Computed values

anatase TiO₂, Ni_Ti, net spin moment: 1 μB for charge +1, 0 μB for charge 0; HISS (remark: the same atoms are lower as another defect; a lower electronic state was found; the host also self-traps holes; such values missed their lab check); vertical photoionization energy (hole release from charge +1) 2.87 eV
A-type La₂O₃, Si_La, total magnetization (μB): 1 for q = 0, 0 for q = -1, metastable minimum for q = -1; HISS (remark: one charge is never the lowest (negative U); depends on the cell's size; such values missed their lab check); vertical photoionization energy (electron release from charge -1) 1.15 eV
m-HfO₂, V_O–Ti_Hf complex, 3-fold Hf-coordinated O site, mean distance 2.08 Å, total magnetic moment 2 μB for q = 0 and 1 μB for q = -1, metastable configuration for q = -1; DFT (r2SCAN) (remark: the spin is unsure; such energies were too low in their lab check); vertical photoionization energy (electron release from charge -1) 1.79 eV
cubic Y₂O₃, Fe_Y, 6-fold O-coordinated Y site, mean distance 2.28 Å, total magnetic moment 4 μB for q = -1 and 3 μB for q = -2, metastable configuration for q = -1; DD-r2SCAN (remark: a lower electronic state was found; such values missed their lab check); vertical photoionization energy (electron release from charge -2) 2.18 eV
InGaZnO4 (P2/m), N on O's site next to Zn on Ga's site, with its cations ordered, on the O site with 2 Ga + 2 Zn neighbours at a mean 2.03 Å, net spin 1 μB at charge -1 and 0 μB at charge -2; hybrid DFT (HSE06) (remark: the pair isn't bound at some charges; such energies were too low in their lab check); vertical photoionization energy (electron release from charge -2) 1.45 eV; vertical emission energy if radiative (hole capture at charge -2) 1.57 eV
HfZrO₄ (Pc, no. 7), Sb_Hf, total magnetization (μB): 1 for q = -2, 0 for q = -3, metastable minimum for q = -2; hybrid DFT (HSE06) (remark: one charge is never the lowest (negative U); the same atoms are lower as another defect; such energies were too low in their lab check); vertical photoionization energy (electron release from charge -3) 2.15 eV